At the rVV10 level, C12H10I2ZnN2O4 (P-1) (remark: doubtful: the cell isn't fully relaxed) shows a min. optical phonon freq. at Γ (imag. as negative) of 28.23 1/cm.
At the CAM-B3LYP level, CaLa2O4 (#227) shows a min. optical phonon freq. at Γ (imag. as negative) of 52.20 1/cm.
At the LDA level, LaTaN2O (#99) shows a min. optical phonon freq. at Γ (imag. as negative) of 95.08 1/cm.
At the HSE12s level, Nb2Ir2GaBi (#122) shows a min. optical phonon freq. at Γ (imag. as negative) of 87.88 1/cm.
At the rigid-ion Morse (force field) level, Sn2GeSiO8 (#82) shows a min. optical phonon freq. at Γ (imag. as negative) of 44.80 1/cm.
According to PBEsol, PtNi6Cu (#123) has a min. optical phonon freq. at Γ (imag. as negative) of 127.8 1/cm.
According to EAM (force field), Al3CoNi (#156) has a min. optical phonon freq. at Γ (imag. as negative) of 107.1 1/cm.
At the MACE-MPA-0 (machine-learned potential) level, WGaP (#5) shows a min. optical phonon freq. at Γ (imag. as negative) of 74.95 1/cm.
According to MACE-MPA-0 (machine-learned potential), MgLaScO4 (#39) has a min. optical phonon freq. at Γ (imag. as negative) of -189.2 1/cm.
According to PET-OMat-S (machine-learned potential), Y8C2BiPb3 (Amm2) has a min. optical phonon freq. at Γ (imag. as negative) of 62.03 1/cm.
According to r2SCAN, K2TaNbO6 (Cm) (+2% uniaxial strain along [001], other dimensions held) has a min. optical phonon freq. at Γ (imag. as negative) of 67.86 1/cm, an ε∞ (isotropic average) of 4.751 and an orientationally averaged refractive index in the long-wavelength limit of 2.180. In the lab, KTa0.5Nb0.5O3 (alloy) shows a refractive index of 2.275 (film, at 488 nm).
According to PET-OMat-S (machine-learned potential), BaTiP2 (#166) has a min. optical phonon freq. at Γ (imag. as negative) of 107.0 1/cm.
According to MACE-MPA-0 (machine-learned potential), Fe2Au6Ag (C2/m) has a min. optical phonon freq. at Γ (imag. as negative) of 44.87 1/cm.
According to MACE-MPA-0 (machine-learned potential), Ni4Cu3In3 (#10) has a min. optical phonon freq. at Γ (imag. as negative) of 52.20 1/cm.
At the PBEsol level, AgGa2S3Cl (#8) shows a min. optical phonon freq. at Γ (imag. as negative) of 34.72 1/cm.
According to SevenNet-0 (machine-learned potential), UAgGa (P63/mmc) has a min. optical phonon freq. at Γ (imag. as negative) of -50.55 1/cm.
At the rVV10 level, C4HAs5 (#14) shows a min. optical phonon freq. at Γ (imag. as negative) of 40.55 1/cm.
According to r2SCAN, Au5PbGe (P4/mmm) has a min. optical phonon freq. at Γ (imag. as negative) of 18.82 1/cm.
According to r2SCAN, AgSeO3 (#11) has a min. optical phonon freq. at Γ (imag. as negative) of 22.45 1/cm.
At the PET-MAD-S 1.6 (machine-learned potential) level, In4Ga2P5As (#156) shows a min. optical phonon freq. at Γ (imag. as negative) of 34.85 1/cm.
At the HSE06 level, In4N2AsSb (Pmm2) shows a min. optical phonon freq. at Γ (imag. as negative) of 48.64 1/cm.
At the r2SCAN level, RbMgIrCl6 (P312) shows a min. optical phonon freq. at Γ (imag. as negative) of 57.27 1/cm, an optical absorption threshold at 10 per micron of 4.382 eV, a reflectance (589 nm) of 9.565 %, a refractive index n (λ = 589 nm) of 1.895, a k (589 nm) of 0.000 and a refractive index n (λ = 193 nm) of 1.807.
According to rVV10, WV2SnS8 (P2/m) has a min. optical phonon freq. at Γ (imag. as negative) of -126.1 1/cm.
At the MACE-MPA-0 (machine-learned potential) level, Ir3Si (#225) shows a min. optical phonon freq. at Γ (imag. as negative) of -94.14 1/cm.